Simulation summary

Nb$_{3}$VN$_{4}$ (P3m1); r²SCAN+SOC; mean density of states in a window of roughly ±0.4 eV centred on E$_{F}$: 0.450 states/eV per atom
Y4InS2 (P21/m), neutral Y interstitial, 28-atom cell; r2SCAN; mean density of states in a window of roughly ±0.4 eV centred on E$_{F}$: 0.595 states/eV per atom
IrPt$_{3}$ (Pm$\bar{3}$m), Rh substitutional on Ir (Rh$_{\mathrm{Ir}}$), 1-in-8 replacement; HSE06; mean density of states in a window of roughly ±0.4 eV centred on E$_{F}$: 1.037 states/eV per atom
Pt$_{2}$Ni$_{3}$Cu$_{5}$ (P$\bar{6}$m2), Au substitutional on Pt (Au$_{\mathrm{Pt}}$), x_Au = 25%; PBEsol; mean density of states in a window of roughly ±0.4 eV centred on E$_{F}$: 0.998 states/eV per atom; maximum local spin moment: 0.223 Bohr magnetons
Ca$_{3}$Ag$_{2}$Zn$_{7}$ (C2/m), neutral Ca on the Ag site (Ca$_{\mathrm{Ag}}$), 36-atom host supercell; HSE06; mean density of states in a window of roughly ±0.4 eV centred on E$_{F}$: 0.377 states/eV per atom
LaTa2Ir2 (I4/mmm), Co substituting for Ir, 1 in 10; GAM; mean density of states in a window of roughly ±0.4 eV centred on E$_{F}$: 0.722 states/eV per atom
Fe5GaP (P4/mmm); HSE06; mean density of states in a window of roughly ±0.4 eV centred on E$_{F}$: 0.335 states/eV per atom; spin polarization P close to the Fermi level: -14.11 %; maximum local spin moment: 3.102 Bohr magnetons
Ti$_{4}$AuC$_{2}$Sb (P$\bar{6}$m2), neutral Au vacancy defect (Vac$_{\mathrm{Au}}$), 32-atom host supercell; HSE06; mean density of states in a window of roughly ±0.4 eV centred on E$_{F}$: 0.453 states/eV per atom
YHf$_{5}$N$_{6}$ (C2/m); r2SCAN; mean density of states in a window of roughly ±0.4 eV centred on E$_{F}$: 0.266 states/eV per atom
RuCo2Ni3Al6 (Pmm2), neutral Ru-on-Co antisite (next to 8 Al, 3 Co and 3 Ni), 24-atom cell; r2SCAN; mean density of states in a window of roughly ±0.4 eV centred on E$_{F}$: 0.328 states/eV per atom; spin polarization P close to the Fermi level: 13.16 %
BaInGa$_{2}$Ge (C2), Sn substitutional on Ge (Sn$_{\mathrm{Ge}}$), 1-in-5 replacement; SG4; mean density of states in a window of roughly ±0.4 eV centred on E$_{F}$: 0.381 states/eV per atom
Co$_{3}$Pd$_{2}$Ni$_{5}$ (Cm); PBEsol; mean density of states in a window of roughly ±0.4 eV centred on E$_{F}$: 1.266 states/eV per atom; spin polarization P close to the Fermi level: -66.74 %; maximum local spin moment: 1.869 Bohr magnetons
TaCo4Cu (F-43m); optB86b-vdW; mean density of states in a window of roughly ±0.4 eV centred on E$_{F}$: 1.297 states/eV per atom; spin polarization P close to the Fermi level: -44.50 %; maximum local spin moment: 0.785 Bohr magnetons
Ta$_{3}$Mn (Pm$\bar{3}$n), neutral Ta on the Mn site (Ta$_{\mathrm{Mn}}$), 32-atom host supercell; r2SCAN; mean density of states in a window of roughly ±0.4 eV centred on E$_{F}$: 0.982 states/eV per atom
Ni, Sn substitutional (Sn$_{\mathrm{Ni}}$), 1-in-27 replacement; HISS (remark: doubtful: the cell isn't fully relaxed); mean density of states in a window of roughly ±0.4 eV centred on E$_{F}$: 0.318 states/eV per atom; spin polarization P close to the Fermi level: -26.23 %; net magnetic moment of the simulation cell (spin only): 22.72 Bohr magnetons; maximum local spin moment: 1.149 Bohr magnetons
Ru$_{6}$CoCuAl$_{8}$ (P4/mmm); N12 (remark: doubtful); mean density of states in a window of roughly ±0.4 eV centred on E$_{F}$: 0.606 states/eV per atom
Mg$_{3}$YCu$_{8}$ (Cm), Ag substitutional on Cu (Ag$_{\mathrm{Cu}}$) (site 1 of 4), 1-in-24 replacement; r2SCAN; mean density of states in a window of roughly ±0.4 eV centred on E$_{F}$: 0.442 states/eV per atom
Sr2Zn4In3Ge (C222), Tl substituting for In (4-fold site), 1 in 9; PBEsol; mean density of states in a window of roughly ±0.4 eV centred on E$_{F}$: 0.380 states/eV per atom
Nb2W5Mo5 (C2/m), neutral Nb vacancy, 36-atom cell; r2SCAN; mean density of states in a window of roughly ±0.4 eV centred on E$_{F}$: 0.522 states/eV per atom
Ta$_{2}$Pt$_{2}$Se$_{5}$Te$_{3}$ (P3m1), Br substitutional on Se (Br$_{\mathrm{Se}}$) (site 5 of 5), 1-in-20 replacement; SCAN+rVV10; mean density of states in a window of roughly ±0.4 eV centred on E$_{F}$: 0.387 states/eV per atom
Nb$_{2}$MoAl$_{9}$ (C2/m), Ga substitutional on Al (Ga$_{\mathrm{Al}}$) (site 5 of 5), 1-in-27 replacement; r2SCAN (remark: doubtful: the cells may differ in a second way, such as a distortion that only some of them made, so their differences needn't come from the stated change); mean density of states in a window of roughly ±0.4 eV centred on E$_{F}$: 0.225 states/eV per atom; net magnetic moment of the simulation cell (spin only): 0.000 Bohr magnetons; maximum local spin moment: 0.000 Bohr magnetons
Ta$_{3}$Se$_{4}$ (P6$_{3}$/m); r²SCAN-L; mean density of states in a window of roughly ±0.4 eV centred on E$_{F}$: 0.392 states/eV per atom
Sc$_{2}$RhGa$_{3}$ (P6$_{3}$/mmc), Zn substitutional on Ga (Zn$_{\mathrm{Ga}}$), 1-in-18 replacement; HSE06 (remark: doubtful: the average over energy may be far from the value at the Fermi level itself, and can even change the other way); mean density of states in a window of roughly ±0.4 eV centred on E$_{F}$: 0.289 states/eV per atom
InSnBi (P3m1); r2SCAN; mean density of states in a window of roughly ±0.4 eV centred on E$_{F}$: 0.439 states/eV per atom